Calculated properties

* elementary step CH₃CH₂I* → CH₃CHI* + H* on CH₂CHCHCH₂-covered Ru(0001) with 2.0 preadsorbed CH₂CHCHCH₂ per nm², supercell area of 1.02 nm²: RPBE//rev-vdW-DF2 (remark: only an estimate, as no saddle converged; the clean surface's value is doubtful; further bonds break past the saddle; the top lies below the separated reactants or products) energy of the transition state less that on the clean surface, both relative to the gas 0.73 eV
* reaction HCOOH* → HCO* + OH* on Ir(111) precovered with 1.2 (EtCp) per nm², supercell area of 1.61 nm²: optB88-vdW//rev-vdW-DF2 (remark: the same calculation in rev-vdW-DF2 missed its lab check on clean surfaces' barriers; the clean surface's cell may differ in width) energy of the transition state less that on the clean surface, both relative to the gas -0.04 eV